First-principles data

According to PBEsol, tetragonal YGaN2 [I4_1/amd] has a directional harmonic mean hole mass ⟨1/m_h*⟩⁻¹ of 0.529 m_e.

According to LDA, rhombohedral Al2TeSe [R3m] has a directional harmonic mean hole mass ⟨1/m_h*⟩⁻¹ of 0.304 m_e, a G_VRH of 18.11 GPa, an E_Hill of 45.18 GPa, a C11 of 84.51 GPa and a C12 of 22.79 GPa.

At the PBE level, tetragonal YSc2InN4 [I-4m2] shows a directional harmonic mean hole mass ⟨1/m_h*⟩⁻¹ of 0.406 m_e.

At the PBE+D3(BJ) level, trigonal Al4Te2SeS [P3m1] shows a directional harmonic mean hole mass ⟨1/m_h*⟩⁻¹ of 0.387 m_e.